{"compound": "V4AlC3 MAX phase", "space_group": "P63/mmc", "system": "dilute H solute", "method": "DFT-r2SCAN", "enthalpy of solution of H substituting for C [eV]": -0.25, "E_sol(H_C) at the solubility limit [eV]": 0.01, "misfit volume of substitutional hydrogen on the carbon sublattice [Å^3]": -0.9}
{"compound": "TiNb3C4", "space_group": "Cmmm, no. 65", "system": "isolated H solute atom", "method": "DFT-r2SCAN", "enthalpy of solution of H substituting for C [eV]": 0.01, "E_sol(H_C) at the solubility limit [eV]": 0.33, "misfit volume of substitutional hydrogen on the carbon sublattice [Å^3]": -0.6}